r2SCAN+U gives Rb4CuHg3F12 (I4/mmm) a mean atoms-in-molecules (AIM) charge on Rb of 0.92 e, a mean atoms-in-molecules (AIM) charge on Cu of 1.43 e, a mean atoms-in-molecules (AIM) charge on Hg of 1.31 e and a mean atoms-in-molecules (AIM) charge on F of -0.75 e. r2SCAN meta-GGA predicts that hexagonal Ta₄GaC₂As (P6̄m2) has a mean atoms-in-molecules (AIM) charge on Ta of 1.50 e, a mean atoms-in-molecules (AIM) charge on Ga of -0.76 e, a mean atoms-in-molecules (AIM) charge on C of -2.02 e and a mean atoms-in-molecules (AIM) charge on As of -1.19 e. r2SCAN meta-GGA predicts that hexagonal CaLa₂Ag₆ (P6/mmm) has a mean atoms-in-molecules (AIM) charge on Ca of 1.41 e, a mean atoms-in-molecules (AIM) charge on La of 1.47 e and a mean atoms-in-molecules (AIM) charge on Ag of -0.72 e. r2SCAN+U gives CaMn3O(PO4)3 (P21/m) a mean atoms-in-molecules (AIM) charge on Ca of 1.69 e, a mean atoms-in-molecules (AIM) charge on Mn of 1.92 e, a mean atoms-in-molecules (AIM) charge on P of 3.88 e and a mean atoms-in-molecules (AIM) charge on O of -1.47 e. r2SCAN+rVV10 gives monoclinic CaI₂·4H₂O (P2₁/c) a mean atoms-in-molecules (AIM) charge on Ca of 1.64 e, a mean atoms-in-molecules (AIM) charge on O of -1.25 e, a mean atoms-in-molecules (AIM) charge on H of 0.60 e and a mean atoms-in-molecules (AIM) charge on I of -0.70 e. r2SCAN meta-GGA gives cubic MgCu₄Au (F4̄3m) a mean atoms-in-molecules (AIM) charge on Mg of 1.63 e, a mean atoms-in-molecules (AIM) charge on Cu of -0.20 e and a mean atoms-in-molecules (AIM) charge on Au of -0.84 e. r2SCAN meta-GGA predicts that monoclinic La₄Ge₅Si₂ (P2/m) has a mean atoms-in-molecules (AIM) charge on La of 1.41 e, a mean atoms-in-molecules (AIM) charge on Ge of -0.83 e and a mean atoms-in-molecules (AIM) charge on Si of -0.74 e. r2SCAN meta-GGA gives AgVWO6 (P-31c) a mean atoms-in-molecules (AIM) charge on Ag of 0.92 e, a mean atoms-in-molecules (AIM) charge on V of 2.33 e, a mean atoms-in-molecules (AIM) charge on W of 3.10 e and a mean atoms-in-molecules (AIM) charge on O of -1.06 e. r2SCAN meta-GGA gives La3RhSn5 (P-62m) a mean atoms-in-molecules (AIM) charge on La of 1.39 e, a mean atoms-in-molecules (AIM) charge on Rh of -0.99 e and a mean atoms-in-molecules (AIM) charge on Sn of -0.64 e. r2SCAN meta-GGA gives monoclinic Hf₂ZrBi (P2₁/m) a mean atoms-in-molecules (AIM) charge on Hf of 0.29 e, a mean atoms-in-molecules (AIM) charge on Zr of 1.08 e and a mean atoms-in-molecules (AIM) charge on Bi of -1.66 e. r2SCAN+rVV10 predicts that orthorhombic CoVTe₄ (Pmn2₁) has a mean atoms-in-molecules (AIM) charge on Co of 0.09 e, a mean atoms-in-molecules (AIM) charge on V of 1.13 e and a mean atoms-in-molecules (AIM) charge on Te of -0.30 e. r2SCAN meta-GGA predicts that tetragonal Mg₂Ir₅AlB₂ (P4/mbm) has a mean atoms-in-molecules (AIM) charge on Mg of 1.66 e, a mean atoms-in-molecules (AIM) charge on Ir of -1.16 e, a mean atoms-in-molecules (AIM) charge on Al of 2.19 e and a mean atoms-in-molecules (AIM) charge on B of 0.15 e. r2SCAN meta-GGA predicts that orthorhombic Ca₂Pt₅Ag₅ (Pmmm) has a mean atoms-in-molecules (AIM) charge on Ca of 1.52 e, a mean atoms-in-molecules (AIM) charge on Pt of -0.56 e and a mean atoms-in-molecules (AIM) charge on Ag of -0.05 e. r2SCAN+U+rVV10 predicts that Cs3CuCd2Cl9 (C2/m) has a mean atoms-in-molecules (AIM) charge on Cs of 0.87 e, a mean atoms-in-molecules (AIM) charge on Cu of 1.05 e, a mean atoms-in-molecules (AIM) charge on Cd of 1.23 e and a mean atoms-in-molecules (AIM) charge on Cl of -0.68 e. r2SCAN+rVV10 predicts that monoclinic C₁₅H₁₄BrN₃O₄ (P2₁) has a mean atoms-in-molecules (AIM) charge on C of 0.30 e, a mean atoms-in-molecules (AIM) charge on H of 0.13 e, a mean atoms-in-molecules (AIM) charge on O of -0.83 e, a mean atoms-in-molecules (AIM) charge on N of -0.77 e and a mean atoms-in-molecules (AIM) charge on Br of -0.74 e. r2SCAN meta-GGA predicts that YRh2PdGa4 (R-3m) has a mean atoms-in-molecules (AIM) charge on Y of 1.67 e, a mean atoms-in-molecules (AIM) charge on Rh of -0.90 e, a mean atoms-in-molecules (AIM) charge on Pd of -0.52 e and a mean atoms-in-molecules (AIM) charge on Ga of 0.17 e. r2SCAN meta-GGA gives monoclinic Hf₂ZnSi₂ (C2/m) a mean atoms-in-molecules (AIM) charge on Hf of 1.38 e, a mean atoms-in-molecules (AIM) charge on Zn of -0.42 e and a mean atoms-in-molecules (AIM) charge on Si of -1.17 e. r2SCAN meta-GGA gives orthorhombic Cu₃SeS (Ama2) a mean atoms-in-molecules (AIM) charge on Cu of 0.48 e, a mean atoms-in-molecules (AIM) charge on Se of -0.64 e and a mean atoms-in-molecules (AIM) charge on S of -0.81 e. r2SCAN meta-GGA predicts that monoclinic NaGeNbO₅ (P2₁/c) has a mean atoms-in-molecules (AIM) charge on Na of 0.90 e, a mean atoms-in-molecules (AIM) charge on Ge of 2.50 e, a mean atoms-in-molecules (AIM) charge on Nb of 2.92 e and a mean atoms-in-molecules (AIM) charge on O of -1.26 e. r2SCAN meta-GGA predicts that orthorhombic Sr₄MgSi₂N₆ (Fddd) has a mean atoms-in-molecules (AIM) charge on Sr of 1.49 e, a mean atoms-in-molecules (AIM) charge on Mg of 1.67 e, a mean atoms-in-molecules (AIM) charge on Si of 3.09 e and a mean atoms-in-molecules (AIM) charge on N of -2.30 e. r2SCAN+rVV10 gives C18H15Br2NO2 (Pc) a mean atoms-in-molecules (AIM) charge on C of 0.14 e, a mean atoms-in-molecules (AIM) charge on H of 0.09 e, a mean atoms-in-molecules (AIM) charge on O of -1.20 e, a mean atoms-in-molecules (AIM) charge on N of -1.34 e and a mean atoms-in-molecules (AIM) charge on Br of -0.09 e. r2SCAN meta-GGA gives monoclinic La₈CoAu₂ (C2/m) a mean atoms-in-molecules (AIM) charge on La of 0.74 e, a mean atoms-in-molecules (AIM) charge on Co of -1.78 e and a mean atoms-in-molecules (AIM) charge on Au of -2.07 e. r2SCAN+rVV10 gives triclinic CHO (P1̄) a mean atoms-in-molecules (AIM) charge on C of 0.68 e, a mean atoms-in-molecules (AIM) charge on H of 0.55 e and a mean atoms-in-molecules (AIM) charge on O of -1.24 e. r2SCAN+rVV10 gives monoclinic Cs₂ReO₂S₂ (C2/c) a mean atoms-in-molecules (AIM) charge on Cs of 0.85 e, a mean atoms-in-molecules (AIM) charge on Re of 2.04 e, a mean atoms-in-molecules (AIM) charge on O of -1.03 e and a mean atoms-in-molecules (AIM) charge on S of -0.85 e.